Computed values

crystal & case & method & remark & change in the cell's outward dipole (at the transition state, from the surface before the step) [e Å] & Hirshfeld charge of the reacting Si atom (at the transition state) [e] & Hirshfeld charge of the reacting Cl atom (at the transition state) [e] & Hirshfeld charge of the reacting N atom (at the transition state) [e] & Hirshfeld charge of the reacting H atom (at the transition state) [e] \\
\hline
Si(100)-(2×1):Cl with one Cl per dimer atom & etch step (*Si)2(*SiCl)SiCl + NH3(g) → (*Si)2(*SiCl)Si(NH2) + HCl(g) (NH3 replacing Cl), in-plane cell area of 1.18 nm² & r2SCAN+rVV10 & the saddle covers only a later part of the step & -0.01 & 0.15 & -0.21 & -0.23 & 0.04 \\